Simulation summary

According to rev-vdW-DF2, 1T-titanium diselenide (+1% biaxial strain in the (0001) plane) (remark: without LO-TO splitting) has a highest-frequency Γ mode without LO–TO splitting of 292 1/cm. According to SevenNet-0+D3(BJ) (machine-learned potential), K3NaTe2O8 (P-3m1, No. 164) has a ΔE_f of -1.50 eV/atom. According to optB88-vdW, TaReTe4 (P-6m2, No. 187) has a B_0 of 37 GPa. At the TPSS level, SnSi5C4Ge2 (P3m1, No. 156) (+3% biaxial strain in the (10-10) plane, other dimensions held) shows a calculated band gap E_g of 0.00 eV. According to DFT (r2SCAN), germanium has a calculated minimum direct band gap of 0.374 eV. At the DFT (PBE) level, HfTaNbN3 (I4mm) shows a volume of 11.1 Å³ per atom. According to GLLB-SC, GeSi3O8 (P2/m) (+2% biaxial strain in the (001) plane) has a hole effective mass (harmonic mean over directions) of 1.660 mₑ. At the DFT (PBE) level, CsH2SbO4 (P21) shows a shortest Sb–X distance (X in the first shell) of 1.880 angstrom and a maximum distance from Sb to its first-shell neighbors of 1.945 angstrom.